Simulation summary

Eu2SeS3 (Imm2, orthorhombic) by r²SCAN (remark: doubtful: it includes the strain energy of another functional's geometry) → E_mix (ref. EuSe2 and EuS2, both Immm) -7.509 meV per atom